DFT results

Crystal & Symmetry & System & Functional & A(¹³C) principal value (smallest in magnitude) [MHz] & ¹³C hyperfine principal value A$_2$ (intermediate in magnitude) [MHz] & A(¹³C) principal value (largest in magnitude) [MHz] & Core polarisation term of the ¹³C isotropic HFCC [MHz] \\
\hline
4H-SiC & P63mc & B on Si's site next to interstitial H, 4H polytype, charge -1, spin 1/2, on the hexagonal site of Si, about C3v symmetry, nucleus: C with 4 Si at 1.88 to 1.89 Å, 3.55 Å from the atom with the most spin, mean of 3 alike & HSE & 17.2 & 17.4 & 18.0 & 0.58 \\